Simulation summary

transition-state theory on optB88-vdW//r2SCAN+rVV10 gives the reaction C4H9S* + H2O → BuSH + OH* at a full inhibitor layer of butanethiol (bound by BuSH + OH* → C4H9S* + H2O; 3.8 per nm²) on amorphous RuO2 film on Ru(0001) bearing 3.8 OH/nm² (model of the native oxide on Ru) (1.57 nm² slab cell, gas phase at 10 Pa) (remark: r2SCAN+rVV10 missed its lab check on layers' densities and losses; its electronic state is in doubt; one patch of a glass that a learned potential made) an Arrhenius activation energy of the gaseous product's desorption step, 250 °C of 0.66 eV and a log10 k_des (k_des in s⁻¹) for the gaseous product at 250 °C of 12.4.
optB88-vdW//r2SCAN+rVV10 predicts that Si(NCO)4 adsorbed on bare Ru(0001) (1.01 nm² cell) (remark: not checked against measurements) has a ΔE_ads for the molecularly adsorbed state (negative = stable) of -2.28 eV.
transition-state theory on r2SCAN+rVV10 gives the reaction HfCl4 → HfCl4* (between the inhibitors) at a full inhibitor layer of 3-hexyne (bound by hexyne → C6H9* + ½ H2; 3.2 per nm²), less one molecule per cell, on clean c-TaN(100), distorted (1.54 nm² slab cell, gas phase at 10 Pa) (remark: not checked against measurements; from a constrained structure, not a true saddle; its electronic state is in doubt; the ideal slab's distortion is peculiar to this cell; the top may be a constrained point on the way into the layer; with estimated vibrations) an Arrhenius activation energy for reaction from the adsorbed state (250 °C) of 0.67 eV, a log10(A / s⁻¹) for the reaction from the adsorbed state at 250 °C of 13.5, a log k (base 10, k in s⁻¹) for the surface reaction from the adsorbed state at 250 °C of 7.1, a log kb (base 10, backward reaction, s⁻¹) at 250 °C of -13.9 and a base-10 logarithm of the reactive sticking coefficient, 250 °C of -0.4.
transition-state theory on rev-vdW-DF2//r2SCAN+rVV10 gives the reaction O-H* + MoCl5 → O-MoCl4* + HCl (with that O pulled off the surface) on hydroxylated monoclinic HfO2(-111), with 2.3 terminal OH and 2.3 bridging OH per nm² (1.31 nm² cell, gas at 10 Pa) (remark: this method missed its lab check on sticking probabilities; a lower path may exist; includes a rearrangement of the surface; other bonds change too; with estimated vibrations) a log10(net TOF / s⁻¹) at 150 °C, without competing reactions of -1.9, a log10(net TOF / s⁻¹) at 250 °C, without competing reactions of 0.9, a log10(net TOF / s⁻¹) at 350 °C, without competing reactions of 2.8 and a log10(net TOF / s⁻¹) at 450 °C, without competing reactions of 3.9.
rev-vdW-DF2//r2SCAN+rVV10 gives the reaction O-H* + MoO2Cl2 → O-MoO2Cl* + HCl at a full inhibitor layer of trimethoxy(propyl)silane (bound by Si(nPr)(OMe)3 + H* → SiC5H13O2* + CH4O; 2.0 per nm²), less one molecule per cell, on model native oxide of W: a-WO3, 4.1 OH nm⁻² (1.46 nm² supercell) (remark: not checked against measurements; one patch of a glass that a learned potential made) an energy of the adsorbed products relative to the separated reactants of -0.39 eV.
transition-state theory on optB88-vdW//r2SCAN+rVV10 gives the reaction Mo(PhEt)2 → Mo(PhEt)* + PhEt* (Mo(PhEt)2 = bis(ethylbenzene)molybdenum) on bare (111) face of copper (1.48 nm² slab cell, gas phase at 10 Pa) (remark: r2SCAN+rVV10 missed its lab check on sticking probabilities; crowded by its periodic images; the adsorbed molecule is an ion; the path was followed in a higher electronic state; the saddle covers only part of the step) an Arrhenius activation energy for reaction from the adsorbed state (250 °C) of 1.50 eV and a log k (base 10, k in s⁻¹) for the surface reaction from the adsorbed state at 250 °C of -1.7.
r2SCAN+rVV10 gives triisobutylaluminium adsorbed on a full inhibitor layer of aniline (bound by aniline → C6H6N* + ½ H2; 2.6 per nm²), less one molecule per cell, on bare (110) face of molybdenum (1.54 nm² supercell) a shortest adsorbate–surface Al–Mo distance (Al of the adsorbate, Mo of the surface) of 2.98 Å, a vertical distance of the precursor's Al above the undisturbed layer's highest heavy atom of 0.4 Å and a q_Bader of the adsorbed molecule of -0.29 e.
rev-vdW-DF2//r2SCAN+rVV10 gives the reaction O-[C3H9Si]* + TiI4 → O-TiI3* + [C3H9Si]I at a full inhibitor layer of (dimethylamino)trimethylsilane (bound by SiMe3(NMe2) + H* → SiC3H9* + C2H7N; 2.8 per nm²) on a-SiO2 slab with 4.1 surface OH per nm² (1.45 nm² supercell) (remark: not checked against measurements; one patch of a glass that a learned potential made; the slab has a lower form) a ΔETS (vs. separated reactants) of 2.07 eV, an activation energy from the adsorbed state of 2.49 eV, an energy of the adsorbed products relative to the separated reactants of 0.63 eV and a reaction energy from the separated reactants to the separated products of 0.05 eV.
ωB97M-V//r2SCAN+rVV10 predicts that HfCl4 adsorbed on a full inhibitor layer of butanethiol (bound by BuSH + NH2* → C4H9S* + NH3; 3.4 per nm²), less one molecule per cell, on Si(100)-2×1 fully covered by H–Si–Si–NH2 dimers with the same orientation along the row (1.18 nm² supercell) (remark: not checked against measurements) has a ΔE_ads for the molecularly adsorbed state (negative = stable) of -1.64 eV.
rev-vdW-DF2//r2SCAN+rVV10 gives the reaction MoF6 → MoF5* + F* (opening one of the surface's Si-Ge bonds) on Si0.5Ge0.5(100)-2×1 surface with one hydrogen atom bonded to each end of every dimer (1.22 nm² supercell) (remark: r2SCAN+rVV10 missed its lab check on barriers; a spin crossing wasn't calculated; an electron probably moves on adsorption; from a constrained structure, not a true saddle; its electronic state is in doubt; one random arrangement of the alloy; the path was followed in a higher electronic state) an activation energy from the adsorbed state of 1.00 eV.
r2SCAN+rVV10 predicts that the reaction [C2H5O]* + Hf(NMe2)4 → NMe2* + [C2H5O]Hf(NMe2)3 (Hf(NMe2)4 = tetrakis(dimethylamido)hafnium) at a full inhibitor layer of ethanol (bound by EtOH + OH* → C2H5O* + H2O; 5.7 per nm²), less one molecule per cell, on wurtzite CoO(0001) with 5.7 bridging OH per nm² (a model of cobalt's native oxide) (1.40 nm² cell) (remark: not checked against measurements; from a constrained structure, not a true saddle) has a ΔETS (vs. separated reactants) of 0.08 eV and an activation energy from the adsorbed state of 0.74 eV.
optB88-vdW//r2SCAN+rVV10 gives the reaction HfCp(NMe2)3 → Hf(NMe2)3* + C5H5* (HfCp(NMe2)3 = (cyclopentadienyl)tris(dimethylamido)hafnium) on bare WC(0001), ending in W (0.88 nm² cell) (remark: r2SCAN+rVV10 missed its lab check on barriers; a higher saddle may lie on the way; crowded by its periodic images) an activation energy from the adsorbed state of 1.63 eV and a ΔETS (vs. separated reactants) of -1.50 eV.